Computed values

Within r²SCAN, TaSnS2 (space group #194) (-1% biaxial strain in the (0001) plane) is found to have a N(E) within ~0.2 eV of E_F of 0.259 states/eV per atom, an energy relative to the unstrained structure of 2.859 meV per atom and a direction-averaged in-plane stress σ_ip (positive for tension) of -2.261 GPa.
Within RPBE, NaNbN2 (space group #166) (+2% uniaxial strain along [1-100]) is found to have a calculated energy gap of 1.04 eV.
CaBiI (space group #69) was studied in PET-OMat-S (machine-learned potential), where its volume equals 34.9 Å3/atom.
ZnTe (space group #181) was studied in GGA-PBEsol, where its lattice parameter along the a axis equals 4.266 Å, its c-axis length equals 9.575 Å, its ρ equals 6.371 g cm⁻³ and its average nearest-neighbor distance ⟨d_NN⟩ equals 2.664 Å. Measurements on ZnTe (cubic, F-43m) find a density of 5.72 g/cm³ (298 K).